Simulation summary

Sn₂Ge₂Te₃Se, ultrathin sheet; r2SCAN+rVV10 (remark: doubtful); ionization energy 4.56 eV
(101̄0) Ga₃PAs₂ surface in P6₃mc, 10.2 Å thick film; RPBE; ionization energy 4.72 eV